Computed values

We ran transition-state theory on RPBE//r2SCAN+rVV10 on the etch step H2O2(g) → H2O (near the surface, with no covalent bond to it) + O (on its neighbour Si and the site's own Si), with the surface's Si-Si (the named bond) parted (the first reaction of H2O2 near the Si-Si back bond of (*Si)3SiH) on mono-H-terminated Si(111), one H per top-layer Si (1.15 nm² surface cell) (remark: r2SCAN+rVV10 missed its lab check on barriers; a structure isn't fully relaxed; another bond may react more easily) and found that its log10 of the rate per empty site in s⁻¹ for gas-phase reactant at 1 Torr crossing the barrier at 25 °C is -17.5, its log10 of the rate per empty site in s⁻¹ for gas-phase reactant at 1 Torr crossing the barrier at 250 °C is -8.9 and its log10 of the rate per empty site in s⁻¹ for gas-phase reactant at 1 Torr crossing the barrier at 600 °C is -4.1.